First-principles data

intermetallic MoCu (Pmma, no. 51); r2SCAN+SOC; electronic DOS in a window of about ±0.2 eV centered on the Fermi energy 0.684 states/eV per atom; average Fermi velocity 3.928 10⁵ m/s
HfNb2Ga4 (Immm); HSE06; electronic DOS in a window of about ±0.2 eV centered on the Fermi energy 0.199 states/eV per atom
TiNi2 (Fd-3m), on the lattice of TiMo2; PBEsol; electronic DOS in a window of about ±0.2 eV centered on the Fermi energy 1.727 states/eV per atom; spin polarization near the Fermi level 43.00 %; highest spin magnetic moment among all atomic sites 0.617 μ_B
intermetallic CuMo₈ (I4/mmm, no. 139), +1.5% uniaxial strain along [110]; PBEsol+SOC; electronic DOS in a window of about ±0.2 eV centered on the Fermi energy 0.792 states/eV per atom
intermetallic Sc₃Ni₄Zn₂ (C2/m, no. 12); HSE06; electronic DOS in a window of about ±0.2 eV centered on the Fermi energy 0.366 states/eV per atom
TiRh (P4/mmm); r2SCAN; electronic DOS in a window of about ±0.2 eV centered on the Fermi energy 1.162 states/eV per atom; average Fermi velocity 3.702 10⁵ m/s
Te₃Se₄ (C2/m, no. 12), at 4.5 GPa; PBEsol+D3; electronic DOS in a window of about ±0.2 eV centered on the Fermi energy 0.285 states/eV per atom
zirconium tantalum nitride (ZrTaN₂) (Pmma, no. 51), on the lattice of TaNbN2; HSEsol+SOC; electronic DOS in a window of about ±0.2 eV centered on the Fermi energy 0.259 states/eV per atom
terbium palladium carbide (TbPdC₂) (Amm2, no. 38), on the lattice of TbNiC2; PBEsol; electronic DOS in a window of about ±0.2 eV centered on the Fermi energy 1.799 states/eV per atom; average Fermi velocity 0.734 10⁵ m/s; spin polarization near the Fermi level -87.03 %; highest spin magnetic moment among all atomic sites 5.796 μ_B
Hf₂CSe MAX phase, +1.6% biaxial strain in the (0001) plane; SCAN; electronic DOS in a window of about ±0.2 eV centered on the Fermi energy 0.168 states/eV per atom; strain energy per atom 8.559 meV/atom; avg. in-plane stress (+ = tension) 5.413 GPa
barium platinum boride (BaPt₂B₂) (I4/mmm, no. 139); vdW-DF-cx; electronic DOS in a window of about ±0.2 eV centered on the Fermi energy 0.271 states/eV per atom
BF₂ (P4₂/mnm, no. 136); r2SCAN; electronic DOS in a window of about ±0.2 eV centered on the Fermi energy 0.522 states/eV per atom
intermetallic NbCoCu₄ (F-43m, no. 216), +1.5% biaxial strain in the (001) plane; r2SCAN+rVV10 (remark: doubtful: the average over energy may be far from the value at the Fermi level itself, and can even change the other way); electronic DOS in a window of about ±0.2 eV centered on the Fermi energy 0.375 states/eV per atom
ytterbium palladium boride (YbPd₃B) (Pm-3m, no. 221); HISS; electronic DOS in a window of about ±0.2 eV centered on the Fermi energy 0.594 states/eV per atom
Pb₃SeTe₂ (Cmmm, no. 65), at 2 GPa; r2SCAN; electronic DOS in a window of about ±0.2 eV centered on the Fermi energy 0.451 states/eV per atom
intermetallic FePt₂Ni (P4/mmm, no. 123); HISS; electronic DOS in a window of about ±0.2 eV centered on the Fermi energy 0.201 states/eV per atom; spin polarization near the Fermi level -27.85 %; highest spin magnetic moment among all atomic sites 3.759 μ_B